Computed values

[LDA] HfZrTi2N4 in P4mm, (110) surface, 11.0 Å film: work function = 2.83 eV
[r2SCAN+rVV10] (110) La5Ag4Cu surface in P4/mmm, 10.4 Å thick film: work function = 2.93 eV
[rev-vdW-DF2] (001) La2AsSe surface in I4_1/amd, 9.1 Å thick film: work function = 3.00 eV
[r²SCAN] IrNi in I41/amd, (100) surface, 7.3 Å film: work function = 5.33 eV
[MS-PBEl] (100) Mg3Si2 surface in P4_32_12, 5.2 Å thick film: work function = 3.70 eV
[r²SCAN] BaRhCu2, (11-20) film, about 8 Å thick (on the ordered crystal's own axes), with Ag for the outermost Cu: work function = 3.48 eV
[LDA] HfSTe, Br substituting for S in a sheet, 8.33% Br: work function = 4.94 eV
[PBEsol] (101) Hf5MoRu4 surface in P4/mmm, 9.5 Å thick film: work function = 3.83 eV
[PBEsol] (001) PdNi2P surface in Cmcm, 13.0 Å thick film: work function = 4.23 eV
[r²SCAN] Mg4YAg in Pmma, (001) surface, 22.9 Å film: work function = 3.36 eV
[HSE06] (11-20) TiNbMo4Ru2 surface in R-3m, 6.6 Å thick film: work function = 4.61 eV
[r²SCAN] (100) Ca2MgPt2 surface in Immm, 6.4 Å thick film: work function = 3.52 eV